DFT results

1. Ni3Te (P63/mmc): r2SCAN+rVV10 crystallographic density D$_x$ 9.90 g/cm3, formation energy ΔE$_{cp}$ relative to the most competing phases 196 meV atom⁻¹, atomization energy per atom 4.22 eV per atom, electronic DOS g(E$_F$) 0.94 per eV per atom
2. TaTe2 (Pnma): r2SCAN+D4 modulus of rigidity 23 GPa, E 57 GPa
3. hafnium oxide (Hf$_3$O) (R$\bar{3}$c), (11$\bar{2}$3) slab: DFT (r2SCAN) WF 3.88 eV
4. barium nickel platinum oxide (Ba$_3$Ni$_2$PtO$_9$) (Pnma): r2SCAN+U modulus of rigidity 36 GPa, E 94 GPa
5. silver tantalum tungsten sulfide (AgTaW$_3$S$_8$) (P6$_3$/mmc): DFT (r2SCAN) mean atomic volume 19.5 Å3/atom
6. scheelite-type KReO$_4$: DFT (r2SCAN) crystallographic density D$_x$ 4.73 g/cm3, formation energy ΔE$_{cp}$ relative to the most competing phases -211 meV atom⁻¹, atomization energy per atom 5.35 eV per atom [expt.: density 4.68 g/cm³ (tetragonal)]
7. ArXe$_{35}$ (P$\bar{6}$m2): rev-vdW-DF2 crystallographic density D$_x$ 3.59 g/cm3, formation energy ΔE$_{cp}$ relative to the most competing phases 1 meV atom⁻¹
8. cesium protactinium oxide (CsPaO$_3$) (Fd$\bar{3}$m): DFT (r2SCAN) E$_f$ -3.30 eV per atom
9. Fe$_2$Co$_3$ intermetallic (I4/mmm): DFT (r2SCAN) bulk elastic modulus 202 GPa
10. Fe$_6$GeSb$_3$ (R3m): DFT (r2SCAN) elongation of the Wulff shape 1, flatness of the equilibrium crystal shape 1.32, relative area of the most exposed facet family in the Wulff construction 55 %, weighted surface energy of the Wulff shape 0.71 J m-2, formation energy E$_f$ of 5 nm NPs 0.172 eV per atom, sphericity of the Wulff shape 0.86
11. Ba$_2$P$_2$S$_6$ (010) (P2$_1$/c): r2SCAN+rVV10 surface energy σ 0.45 J m-2
12. LaLuTeO$_6$ (P2$_1$2$_1$2$_1$): hybrid DFT (HSE06) calculated bandgap energy 5.10 eV